Calculations on the (010) surface of Ag2SnSe3 (space group Fdd2) (19.2 Å film) with DFT (LDA) (remark: doubtful: it includes the strain energy of another functional's geometry) yield a surface energy of 0.42 J/m2.

Calculations on substitutional Ag on the Ca site in AuCaScSe$_{3}$ (space group No. 11) (sublattice concentration 1/4) with DFT-PBEsol yield a calculated gap between filled and empty levels of 0.000 eV.

Calculations on a neutral Si-on-Se antisite (site 1 of 2) in La6SiP2Se3 (space group C2/m) (36-atom cell, from the pure elements) with DFT-PBEsol yield a defect formation energy of 3.13 eV.

Calculations on the (001) facet of Au$_{2}$In$_{6}$Pd (space group No. 71) (20.6 Å thick film) with DFT-r2SCAN yield a mean distance to the nearest neighbour of 2.791 Å, a distance between the film's outermost nuclei of 18.55 Å and a shortest distance between two atoms of 2.755 Å.

With DFT-PBEsol, we obtain for Co$_{3}$MnTi$_{4}$ (space group No. 123) a density of states within about 0.4 eV of the Fermi level of 0.941 states/eV per atom.

Calculations on AuNb$_{2}$Ta$_{3}$ (space group No. 65) with HSEsol yield a calculated band gap of 0.00 eV.

With DFT-r2SCAN, we obtain for CuGePS (space group No. 160) a density of states within about 0.4 eV of the Fermi level of 0.088 states/eV per atom.

With r2SCAN+rVV10, we obtain for a neutral Mn antisite on the Ti site in L21 AlMn$_{2}$Ti (32-atom simulation cell, with respect to the elemental phases) (remark: doubtful: the run may have ended in a false, metastable or unconverged electronic or spin state) a defect formation energy of 1.07 eV.

Calculations on AgGa$_{2}$PtSr (space group No. 129) with DFT-r2SCAN yield a lattice constant a of 4.498 Å, a lattice constant c of 10.26 Å, a density of 8.480 g/cm³, a mean distance to the nearest neighbour of 2.711 Å and a shortest distance between two atoms of 2.484 Å.

Calculations on the (100) facet of MgMo$_{2}$Si$_{2}$ (space group No. 127) (13.2 Å thick film) with TM (remark: doubtful: it includes the strain energy of another functional's geometry) yield a surface energy of 2.85 J/m2.

Calculations on Sn$_{2}$Te$_{3}$ (space group No. 166) with DFT-HSE06 yield a density of states within about 0.4 eV of the Fermi level of 0.390 states/eV per atom.

Calculations on P substituting for Cu in 2H-YCuO2 (space group P63/mmc) (1 in 8) with DFT-HSE06 yield a lattice constant a of 3.529 Å, a lattice constant c of 11.42 Å, a mean distance from the doped site to its 2 nearest neighbours of 1.865 Å and a change in volume per atom of 0.465 %.

With r2SCAN+rVV10, we obtain for the (100) surface of La2FeAlO6 (space group I4/m) (10.8 Å film) (remark: not the ground state) an electron affinity of 4.04 eV.

Calculations on the (010) facet of Mg$_{3}$S$_{2}$Se (space group No. 9) (18.3 Å thick film) with DFT (LDA) yield an electron affinity of 3.68 eV.

Calculations on substitutional Ru on the Ir site in CrIr$_{3}$ (space group No. 221) (sublattice concentration 1/24) with PET-OMat-S (machine-learned potential) yield a substitution energy of 0.29 eV.

With DFT-r2SCAN, we obtain for Hf$_{3}$NZr (space group No. 221) a density of states within about 0.4 eV of the Fermi level of 0.810 states/eV per atom, a shear modulus (Hill average) of 80.92 GPa, a Young's modulus (Hill average) of 205.4 GPa, an elastic constant C11 of 226.5 GPa, an elastic constant C12 of 108.9 GPa and an elastic constant C44 of 100.2 GPa.

Calculations on AlGaSe$_{8}$W$_{2}$ (space group No. 8) with DFT-r2SCAN yield a shear modulus (Hill average) of 33.29 GPa, a Young's modulus (Hill average) of 83.45 GPa, an energy of mixing from WAlSe4 and WGaSe4 in the C2/m structure of 0.373 meV/atom, a Poisson's ratio (Hill average) of 0.254, a longitudinal speed of sound in a polycrystal of 3.814 km/s and a transverse speed of sound in a polycrystal of 2.191 km/s.

With DFT-HSE06, we obtain for the (100) facet of CoGaPtTi (space group No. 119) (5.8 Å thick film) a work function of 4.21 eV.

Calculations on SrFe2P4 (space group I4/mmm) with SG4 yield a density of states within about 0.4 eV of the Fermi level of 0.571 states/eV per atom.

Calculations on a neutral vacancy on the Sr sublattice (site 1 of 2) in Br$_{6}$InNaSr$_{2}$ (space group No. 146) (30-atom simulation cell, with respect to the elemental phases) with DFT-r2SCAN yield a defect formation energy of 5.14 eV.

Calculations on substitutional Zn on the Al site (site 1 of 4) in Al$_{7}$Co$_{5}$Cu$_{2}$ (space group No. 123) (14.3% Zn doping) with BEEF-vdW yield a density of states within about 0.4 eV of the Fermi level of 0.418 states/eV per atom.

With DFT-HSE06, we obtain for the (100) facet of CdHgOSe (space group No. 29) (6.7 Å thick film) (remark: doubtful: it includes the strain energy of another functional's geometry) a surface energy of 0.26 J/m2.

With DFT-PBEsol, we obtain for Cu$_{2}$TaTi$_{3}$V$_{6}$ (space group No. 160) an energy of formation of -0.01 eV/atom.

With DFT-PBEsol, we obtain for W substituting for Ti in Ti2Ga (space group I4/mmm) (1 in 18) a substitution energy of 0.66 eV.

Calculations on TeAsCl (space group P63mc) with r2SCAN+rVV10 (remark: doubtful: it includes the strain energy of another functional's geometry) yield an energy of formation of -0.40 eV/atom.

With DFT-HSE06, we obtain for substitutional Fe on the Co site (7-fold site) in Co$_{5}$Sb$_{5}$Ta$_{4}$ (space group No. 82) (sublattice concentration 1/10) a calculated widest gap near the Fermi level of 1.099 eV, a calculated gap between filled and empty levels of 1.099 eV, a net spin moment of the cell of 1 μB and a largest spin moment on one atom of 1.836 μB.

With DFT (LDA), we obtain for a sheet of alpha-ZrNCl (space group Pmmn) (1 layer) an ionization energy of 6.75 eV.

Calculations on an atomically thin sheet of Bi$_{2}$SSe$_{2}$ (space group No. 160) (1 ML) with DFT (LDA) yield a calculated smallest direct gap of 1.372 eV.

With BEEF-vdW, we obtain for a (001) surface slab of Pt$_{2}$Ta (thickness ~10 Å, Ni replacing the outermost Pt atoms) a density of states within about 0.2 eV of the Fermi level of 0.723 states/eV per atom.

Calculations on the (10-10) surface of Mo3Co3Al2 (space group R32) (8.0 Å film) with DFT-PBEsol yield a surface energy of 2.48 J/m2.

With DFT-r2SCAN, we obtain for the (001) facet of PdV (space group No. 129) (11.9 Å thick film) a surface energy of 1.75 J/m2.

With DFT (LDA), we obtain for a neutral In vacancy in In2GaAl3Sb6 (space group P1) (36-atom cell, from the pure elements) (remark: doubtful: it includes the strain energy of another functional's geometry) a defect formation energy of 2.77 eV.